DFT results

crystal, symmetry, case, method, remark, result
Cu2 Mo1 O4, "Fddd, No. 70", Sb on the Mo site, "the study of a defect (r2SCAN, against HSE06's band edges, with one trapped carrier's self-interaction removed)", -, "defect formation energy (DFE) with EF at the center of the band gap, under defect-favoring growth conditions 1.45 eV"
TbThC, R3m, -, r2SCAN+D4, 4f moments left out; the magnetic order is undecided, magnetization M 0.27 μB per atom
N2 O5 S3, "P2_1/c, No. 14", (021) face, r2SCAN+rVV10, -, surface energy σ 0.19 J m-2
La2Pd3Sn5, Ibam, -, r²SCAN, -, V/N 23.6 Å3/atom
Ir4 Lu1 Th1, "F-43m, No. 216", -, r²SCAN, -, "current spin polarization P (majority minus minority) 0.00 %; lowest Drude plasma frequency in any crystal direction 3.48 eV; largest principal value of the plasma frequency tensor 3.48 eV; resistivity–mean free path product 14.7 10⁻¹⁶ Ω m²; best-axis ρλ product 14.7 10⁻¹⁶ Ω m²; resistivity × electron MFP, worst axis 14.7 10⁻¹⁶ Ω m²"
Al16 Co7 Hf6, "Fm-3m, No. 225", "(111) face, NM calculation", r²SCAN, -, surface energy σ 2.09 J m-2
Nb4 P1 Te4, "Pbam, No. 55", "(210) face, slab: large", RPBE, -, DFT (RPBE) adsorption energy for H* 0.71 eV; DFT (RPBE) adsorption energy for N* 1.33 eV; difference in energy of adsorption (H minus N) at the GGA-RPBE level -0.62 eV
Hg1 Mg16 P16 Sr7, "Cm, No. 8", -, r2SCANh, -, V/N 23.1 Å3/atom
Nb3 O12 Rb1 Te2, "Pbcm, No. 57", -, r²SCAN, -, bulk modulus K 70 GPa
N1 O1 Zr4, "I4_1md, No. 109", -, r²SCAN, -, surface energy of the most stable facet and termination 1.92 J m-2
La1 Pd4 Sb2, "P4_2/mnm, No. 136", neutral vacant Sb site, r²SCAN, -, change in net magnetic moment per vacancy 0.00 μB
Mg1 N2 Zr1, "I4_1/amd, No. 141", (100) face, r2SCAN+rVV10, -, valence band maximum below the vacuum level 4.18 eV
Hf4MoC3N2, R-3m, neutral N vacancy, r²SCAN, -, change in net magnetic moment per vacancy 0.00 μB
Ca3 Mg1 Te4, "Cmmm, No. 65", -, r²SCAN, -, mass density 4.39 g/cc; energy relative to competing phases 39 meV per atom; cohesive energy 3.80 eV atom⁻¹
trigonal rubidium hexafluorogermanate, -, (0001) face, r²SCAN, -, surface energy σ 0.15 J m-2
Hf2 P1 Se2, "R-3m, No. 166", -, optB86b-vdW, -, V/N 21.7 Å3/atom